r²SCAN+rVV10 gives a surface N atom (bonded to 2 H and Si, and to Zr of the adsorbate; donating 2 H bonds to N; 0.8 Å below the adsorbate-free surface's top heavy atom) beside intact adsorbed Zr(NMe2)4 on a-Si3N4 with 4.3 NH2/nm² and 4.3 NH/nm² (0.86 nm⁻² coverage) (remark: one small patch, and a learned potential made the glass; the surface is metastable, as it has a lower form; partly dissociated, with a bond stretched by over 18%; a bond of the surface opens) a minimum N–H bond length of 1.02 Å, a longest N-H bond distance of 1.05 Å, a r(N-Si) of 1.75 Å, a substrate–adsorbate bond distance d(N–Zr) of 2.39 Å and a min. donated HB length (H···N) of 1.78 Å.